{"compound": "NiAl", "space_group": "Pm-3m", "system": "randomly placed Rh atoms on Ni sites, 11.8 per 100 lattice sites, or 24% of the Ni sites", "method": "GGA-PBEsol", "crystal density [g/cm^3]": 6.58, "(V − V_perfect)/V_perfect at equal number of lattice sites (uncertainty ≥ 0.5 pp) [%]": 3.9}
{"compound": "ZrO2 (monoclinic, P21/c) with an Se anion-site fraction of 3.12%", "system": "unstrained Zr32O62Se2 supercell", "method": "r2SCAN+rVV10", "crystal density [g/cm^3]": 5.951, "effective frequency of the polar phonons [1/cm]": 329}
{"compound": "polar Pca2₁ phase of ZrO2 with 6.25 cat.% V and N on 3.12% of anion sites", "system": "fully relaxed, single Zr30V2O62N2 SQS", "method": "r2SCAN+rVV10", "crystal density [g/cm^3]": 5.920, "effective frequency of the polar phonons [1/cm]": 298}
{"compound": "solid Ti(C12H28N2Si2)2 (C12H28N2Si2 has SMILES C[Si](C)(C)[N-]C1CCCCC1[N-][Si](C)(C)C)", "system": "molecular crystal, space group P31, 3 formula units per primitive cell, hypothetical, built from the Zr analogue's crystal structure with Zr swapped out", "method": "rev-vdW-DF2", "ρ_calc [g/cm^3]": 1.118, "lattice constant a [Å]": 10.241, "lattice constant c [Å]": 27.514}
{"compound": "Ta", "space_group": "Im-3m", "system": "random substitution of tantalum by molybdenum, concentration of 3.0 per 100 host sites", "method": "GGA-PBEsol", "crystal density [g/cm^3]": 17.0, "(V − V_perfect)/V_perfect at equal number of lattice sites (uncertainty ≥ 0.5 pp) [%]": -0.4}
{"compound": "Ru", "space_group": "P6_3/mmc", "system": "random substitution of ruthenium by tin, concentration of 6.2 per 100 host sites", "method": "GGA-PBEsol", "crystal density [g/cm^3]": 12.5, "(V − V_perfect)/V_perfect at equal number of lattice sites (uncertainty ≥ 0.5 pp) [%]": 2.9}
{"compound": "polar orthorhombic (Pca21) Hf0.25Zr0.75O2 with Al on 6.25% of the cation sites and compensating vacancies on 1.56% of the O sites", "system": "stress-free, one quasi-random Zr23Hf7Al2O63 cell", "method": "r2SCAN+rVV10", "crystal density [g/cm^3]": 6.846, "effective frequency of the polar phonons [1/cm]": 279}
{"compound": "amorphous Ru80P20", "method": "r²SCAN", "remark": "not checked against measurements; a learned potential made the glass", "density [g/cm³]": 10.66, "rough bulk modulus [GPa]": 290}
{"compound": "wurtzite ZnO with Ca on 25% of the cation sites", "system": "(0001) film at +3% biaxial strain, one quasi-random Zn36Ca12O48 cell", "method": "r2SCAN+rVV10", "crystal density [g/cm^3]": 4.803, "effective polar phonon wavenumber perpendicular to c [1/cm]": 370, "effective polar phonon frequency along the c axis [1/cm]": 308}
{"compound": "MoSi2", "space_group": "I4/mmm", "system": "antisite disorder, long-range order parameter 0.50, where 1 is ordered and 0 random, begun with parallel moments", "method": "GGA-PBEsol", "remark": "the lattice partly rebuilt itself on relaxing; a cell changed shape, which a film might not allow; relaxed without spin", "crystal density [g/cm^3]": 5.95, "(V − V_perfect)/V_perfect at equal number of lattice sites (uncertainty ≥ 0.5 pp) [%]": 6.7}
{"compound": "CaSi2 (calcium silicide)", "space_group": "R-3m", "system": "antisite mixing between the sublattices, chemical long-range order 0.75 on a scale from 0 for random to 1 for ordered", "method": "GGA-PBEsol", "remark": "the lattice partly rebuilt itself on relaxing", "crystal density [g/cm^3]": 2.47, "(V − V_perfect)/V_perfect at equal number of lattice sites (uncertainty ≥ 0.5 pp) [%]": 1.3}
{"compound": "Pca2₁ Hf0.5Zr0.5O2 with 6.25% Mg on cation sites, compensated by vacancies on 3.12% of O sites", "system": "(111) film, -2% epitaxial strain, one Hf15Zr15Mg2O62 SQS supercell", "method": "r2SCAN+rVV10", "crystal density [g/cm^3]": 8.055, "effective frequency of the polar phonons [1/cm]": 304}
{"compound": "solid Ce(C13H32N3Si2)(hmds)2 (C13H32N3Si2 has SMILES CC(C)N=C([N-]C(C)C)N([Si](C)(C)C)[Si](C)(C)C)", "system": "molecular crystal, space group P21/c, Z = 4 in the primitive cell", "method": "rev-vdW-DF2", "ρ_calc [g/cm^3]": 1.240, "lattice parameter (unique axis) [Å]": 17.746}
{"compound": "P42/nmc-phase Hf0.5Zr0.5O2 whose cation sites are 18.8% Tb and whose O sites are 4.69% vacant, the vacancies compensating the dopant", "system": "fully relaxed, single Hf13Zr13Tb6O61 SQS", "method": "r2SCAN+rVV10", "remark": "the tetragonal cell is distorted, and is tetragonal only on average; nearer to cubic than to tetragonal", "crystal density [g/cm^3]": 8.296, "effective frequency of the polar phonons [1/cm]": 252}
{"compound": "polar orthorhombic (Pca21) ZrO2 with Na on 6.25% of the cation sites and compensating vacancies on 4.69% of the O sites", "system": "stress-free, one quasi-random Zr30Na2O61 cell", "method": "r2SCAN+rVV10", "crystal density [g/cm^3]": 5.716, "effective frequency of the polar phonons [1/cm]": 293}
{"compound": "NiSi2", "space_group": "Fm-3m", "system": "randomly placed Cu atoms on Si sites, 5.8 per 100 lattice sites, or 9% of the Si sites", "method": "GGA-PBEsol", "crystal density [g/cm^3]": 5.20, "(V − V_perfect)/V_perfect at equal number of lattice sites (uncertainty ≥ 0.5 pp) [%]": -1.4}